First-principles data

[r2SCAN+rVV10] InSbTe3 in R3m: calculated band gap Eg = 0.11 eV
[HSE06 hybrid DFT] Hg0.371Cd0.629Te in F-43m, random alloy: calculated band gap Eg = 0.92 eV
[HSE06 hybrid DFT] Hf0.619Pt0.381Se2 in P-3m1, statistically disordered mixed crystal: calculated band gap Eg = 1.18 eV
[HSE06 hybrid DFT] SnSTe (37.5% Te) in Pnma, statistically disordered mixed crystal: calculated band gap Eg = 1.18 eV
[HSE06 hybrid DFT] AlGaN (25% Al) in P63mc, statistically disordered mixed crystal: calculated band gap Eg = 3.74 eV [measured: Al0.25Ga0.75N (alloy): optical gap = 4.2 eV (film, nanostructure, 10 K, approximate absorption edge, waveguide layer in GaN quantum dot heterostructure, photoluminescence excitation)]
[HSE06 hybrid DFT] Zr0.375Hf0.625O2 in P21/c, statistically disordered mixed crystal: calculated band gap Eg = 5.41 eV
[HSE06 hybrid DFT] Sc0.25In0.75NbO4 in P2/c, statistically disordered mixed crystal: calculated band gap Eg = 4.88 eV
[HSE06 hybrid DFT] Zn0.25Cd0.75TiO3 in R-3, random alloy: calculated band gap Eg = 4.74 eV
[HSE06 hybrid DFT] Mg0.875Cu0.125WO4 in P2/c, statistically disordered mixed crystal: calculated band gap Eg = 3.39 eV
[r2SCAN meta-GGA] Ba8Rh2Au3 in C2/m: calculated band gap Eg = 0.00 eV
[r2SCAN+rVV10] Bi2SbSe3 in P-3m1: calculated band gap Eg = 0.00 eV
[HSE06 hybrid DFT] (As0.75Ni0.25)2Se3 in P21/c, statistically disordered mixed crystal (remark: The cell didn't keep the structure that is given, since its atoms moved up to 0.9 Å from their sites, so its values are those of a distorted form): calculated band gap Eg = 0.58 eV